Formula; Case; Theory; Remark; Result
H at the Σ13 (320) symmetric tilt grain boundary about [001] in fcc Cu; 1 solute atom per 0.69 nm²; DFT-r2SCAN; only its sign was checked against measurements; "Rice-Wang change in work of separation per solute atom, solute left in its as-cleaved position (negative if embrittling) -0.35 eV; areal change in separation energy caused by the solute, with no solute rearrangement to other sites on the fracture surface -0.08 J/m^2"
oxygen at the Σ13 (431)[-111] symmetric tilt boundary of body-centered cubic Mo; 1 solute atom per 1.01 nm²; RPBE; only its sign in r2SCAN was checked against measurements; Rice-Wang change in work of separation per solute atom, solute left in its as-cleaved position (negative if embrittling) -1.98 eV